Calculated properties

crystal  space group  method  remark  ΔH_mix relative to Th₂NAsO (P2/m) and Th₂PAsO (P2/m) [meV/atom]
Th₄PNAs₂O₂  Pm  HSE06  doubtful: it includes the strain energy of another functional's geometry  68.03